Calculated properties

## Mo$_{2}$S$_{5}$Se$_{3}$Ti$_{2}$ (P3m1), +3.38% [11$\bar{2}$0]/[1$\bar{1}$00] shear strain
HSE06+D3(BJ) results
D(E) averaged from about 0.4 eV below to about 0.4 eV above E$_{F}$: 0.104 states/eV per atom
strain energy per atom: 4.520 meV atom⁻¹
shear component of the stress tensor: 2.371 GPa

## MgPtPd2 (P4/mmm), -1% biaxial strain in the (001) plane
PET-OMat-S (machine-learned potential) results
remark: without LO-TO splitting
maximum zone-center phonon frequency (no LO-TO splitting): 255 1/cm

## In$_{8}$PbSn (C2/m)
r²SCAN+SOC results
D(E) averaged from about 0.2 eV below to about 0.2 eV above E$_{F}$: 0.425 states/eV per atom

## Ga$_{2}$Ir$_{3}$Sr (P6/mmm)
AM05 results
formation energy from the elements: -0.43 eV/atom

## Nb5Cr (P4/mmm)
PBEsol results
lowest optical phonon frequency at Γ (imaginary shown as negative): 35.53 1/cm

## ordered AlSb$_{0.5}$As$_{0.5}$ (P4/mmm), uniaxial strain ε = +2.4% along [110]
PET-OMat-S (machine-learned potential) results
remark: without LO-TO splitting
maximum zone-center phonon frequency (no LO-TO splitting): 263 1/cm

## GaMgPd$_{2}$ (P4/mmm)
LDA results
D(E) averaged from about 0.2 eV below to about 0.2 eV above E$_{F}$: 0.443 states/eV per atom
average band velocity magnitude at E$_{F}$: 6.388 10⁵ m/s

## Br4ICl3 (Imm2)
rVV10 results
I–neighbour distance averaged over the 2 closest atoms: 2.655 Å

## Ru$_{2}$Ti (P$\bar{6}$m2)
PBEsol results
D(E) averaged from about 0.2 eV below to about 0.2 eV above E$_{F}$: 1.199 states/eV per atom
ħω_p (directional average): 4.693 eV
Drude ħω_p (ab-plane component): 5.381 eV
bare c-axis plasma frequency ω$_{p}$,c: 2.858 eV
direction-averaged resistivity scaling figure of merit (ρ$_{0λ}$): 8.560 10⁻¹⁶ Ω m²
ρλ figure of merit for basal-plane transport: 7.226 10⁻¹⁶ Ω m²

## AuBa$_{2}$Sr (P4/mmm)
HSE06 results
Debye characteristic temperature from elastic data: 122.7 K

## AlPd (Pm$\bar{3}$m), at the lattice parameters of PdCu
r2SCAN results
electron-phonon coupling parameter: 0.358
electron mean free path λ (300 K): 18.47 nm

## Hf$_{3}$S$_{3}$Se$_{2}$Te (R3)
r²SCAN+D3(BJ)-ATM+SOC results
formation energy from the elements: -1.61 eV/atom

## BiNa$_{2}$O$_{4}$Y (P2/m)
r2SCAN results
formation energy from the elements: -2.22 eV/atom

## AgCu$_{6}$Ir (P4/mmm)
PBEsol results
remark: without LO-TO splitting
maximum zone-center phonon frequency (no LO-TO splitting): 240 1/cm

## Au3AgCu2 (P4/mmm)
r²SCAN+SOC results
V/N: 15.4 Å³ per atom

## SrGeP2O8 (C2/m), +0.5% uniaxial strain along [010]
PBEsol results
computed direct band gap: 4.403 eV

## SbSeS (Cm)
r²SCAN+D3(BJ) results
m$_{h}$* (harmonic average over directions): 0.534 m₀
highest Gamma-point phonon wavenumber of the calculated cell: 374.6 1/cm

## TiAl7 (Fm-3m)
PBEsol+DMFT results
long-time d-shell moment in the paramagnet (maximum over sites): 0.267 Bohr magnetons
largest instantaneous d-shell moment m$_{inst}$: 1.708 Bohr magnetons
m*/m$_{band}$: 1.105

## HfPd (Cmcm)
HSE06 results
V/N: 18.5 Å³ per atom

## Pt (Fm-3m), +1.5% biaxial strain in the (111) plane
LDA (VWN) results
ρλ figure of merit for basal-plane transport: 3.837 10⁻¹⁶ Ω m²
ρλ along the c-axis: 3.174 10⁻¹⁶ Ω m²

## Ag$_{2}$HgPbS$_{2}$Se$_{2}$ (Fmm2)
MS2 results
D(E) averaged from about 0.2 eV below to about 0.2 eV above E$_{F}$: 0.127 states/eV per atom

## Ta4V2N3 (C2/m)
PBEsol results
longitudinal wave speed c$_{L}$ in a polycrystal: 6.096 km s⁻¹
S-wave velocity of the polycrystalline material: 3.337 km s⁻¹
Debye characteristic temperature from elastic data: 481.6 K

## HfTe$_{2}$ (I4/mmm)
r²SCAN+rVV10 results
remark: without LO-TO splitting
maximum zone-center phonon frequency (no LO-TO splitting): 155 1/cm

## Cr$_{2}$La$_{2}$O$_{3}$Te$_{2}$ (I4/mmm)
PBEsol results
remark: not the ground state
net magnetization: 0.68 Bohr magnetons per atom